DFT (PBEsol) predicts that a (11-20) slab of trigonal GaInAsSb in P3m1 (slab thickness = 4.3 Å) has an ionization potential of 5.22 eV.
DFT (PBE) predicts that the (001) surface of rutile SnO2 in P42/mnm (8.0 Å film) has an ionization potential of 6.41 eV. As measured, SnO2 (P42/mnm) has an ionisation energy of 8.6 eV.